First-principles data

When CrB-type HfAl (1 1 0) (12.3 Å thick film) is calculated with vdW-DF-cx, the work function is 3.4 eV.

We ran HSE06 on the (001) surface of ZrWGe (space group Pnma) (12.4 Å film) and found that its work function is 4.3 eV.

When the (1 0 0) surface of Sr3As2 (strontium arsenide) (space group Immm) (6.8 Å thick film) is calculated with GAM, the work function is 3.1 eV.

When the (1 1 0) surface of Pd7Al3 intermetallic (space group C2/m) (3.9 Å thick film) is calculated with r²SCAN+D3(BJ), the work function is 4.7 eV.